DFT results

| formula | space group | case | functional | result |
|---|---|---|---|---|
| orthorhombic molybdenum carbide Mo₂C | Pbcn | migration of the Cl interstitial, at the highest saddle for diffusion along [001], Cl next to 6 Mo and 4 C | DFT (r2SCAN) | shortest Cl-Mo distance 2.26 Å; shortest Cl-C distance 2.55 Å; distance of Cl from the nearest ideal Mo site 1.74 Å; length of Cl's hop 1.12 Å |
| cubic Mo | Im-3m | Si_Mo–Cl_Mo defect pair, 108-site supercell, 3.15 Å apart, on lattice sites 2.73 Å apart, sharing no host neighbours | DFT (r2SCAN) | shortest Cl-Mo distance 2.43 Å; displacement of Cl off the lattice site 0.47 Å |